Calculated properties

compound & space group & case & functional & remark & VBM depth below vacuum [eV] \\
\hline
CrSiTe3 & R-3 & sheet, 2 layers & HSE06 & - & 5.35 \\
MgZnO2 & - & (110) film, about 8 Å thick ({100} on the underlying cubic axes) & HSE06@PBE & - & 5.90 \\
vacancy-ordered double perovskite Cs$_{2}$TeI$_{6}$ & - & (111) facet, 6.7 Å film & PBEsol & - & 5.79 \\
rhombohedral BiSbTe$_{3}$ & R3m, #160 & two-dimensional (2D) nanosheet, 3 layers & PBE+D3(BJ) & doubtful & 4.67 \\
Pt$_{2}$Pd$_{2}$Se$_{4}$Te$_{3}$S & - & two-dimensional (2D) nanosheet & PBE0@PBE & doubtful & 6.13 \\
rhombohedral InAlPAs & R3m, #160 & (11$\bar{2}$0) facet, 6.1 Å film & RPBE & - & 5.15 \\
AlN & - & (110) surface slab, about 11 Å thick & revPBE & - & 5.44 \\
Sb₄SSeTe₄ & Cm, monoclinic & two-dimensional structure, 1 layer & PBE+D3(BJ) & doubtful & 5.55 \\